DFT results

Formula & Case & Method & Remark & Quadrupole coupling C_Q of ⁷¹Ga [MHz] & Field-gradient asymmetry η \\
\hline
amorphous InGaZnO4 cooled from the melt at 270 K/ps & Ga atom (bonded to 4 O at 1.78 to 2.01 Å), defect-free, quenched sample 1 & DFT (r2SCAN) & such values missed their lab check; a learned potential made the glass & 35.7 & 0.13 \\